[ωB97M-V//r2SCAN+rVV10] a-SiO2 slab with 4.1 surface OH per nm², reaction O-H* + Hf(NO3)4 → O-Hf(NO3)3* + HNO3 at a full inhibitor layer of acetic acid (bound by AcOH + OH* → C2H3O2* + H2O; 3.4 per nm²), less one molecule per cell,, 1.45 nm² periodic slab model (remark: not checked against measurements; one patch of a glass that a learned potential made; the slab has a lower form): apparent activation energy relative to the separated reactants = -0.59 eV, transition-state energy relative to the adsorbed state = 0.91 eV, transition-state destabilization by the inhibitor (positive if raised), inhibited minus uninhibited surface at their respective best sites = -0.03 eV, final-state energy with products adsorbed, relative to reactants at infinite separation = -0.67 eV, net reaction energy with reactants and products at infinite separation = -0.06 eV